bare Ir(111), band of the antisymmetric C-H stretch of CH2 bonded to C and Zn (mixed with the antisymmetric C-H stretch of CH3 bonded to C; one mode per cell) at the reacting site after the step ZnEt2 → ZnEt* + Et*, 1.0 nm² cell / GGA-PBEsol (remark: the product may have lower forms) / average interatomic distance in the bonds that stretch: 1.105 angstrom
H–Si(100)(2×1) with one Si–H bond per dimer atom, band of the antisymmetric Mo-N stretch of N bonded to C and Mo (mixed with the C-N stretch of N bonded to C and Mo; rock of CH3 bonded to C; one mode per cell) at the reacting site after the step Si-H* + Mo(NtBu)2(NMe2)2 → Si-Mo(NtBu)2(NMe2)* + HNMe2, in-plane cell area of 1.2 nm² / r²SCAN+rVV10 (remark: the product may have lower forms) / average interatomic distance in the bonds that stretch: 1.755 angstrom / interatomic force constant along the bond axis, from the Cartesian Hessian: 36.9 eV/Å² / portion of the band attributable to the stated motion: 45 %